In6As2SbP3 (space group Cm) by revPBE (remark: doubtful: it includes the strain energy of another functional's geometry) -> E_form 0.0 eV/atom
GeSiO4 (space group P321) by PBEsol (remark: doubtful: it includes the strain energy of another functional's geometry) -> E_form -2.2 eV/atom
InY2AlN4 (space group P3m1) by RPBE (remark: doubtful: it includes the strain energy of another functional's geometry) -> E_form -0.9 eV/atom
AlBN2 (space group R3m) by PBE -> E_form -1.0 eV/atom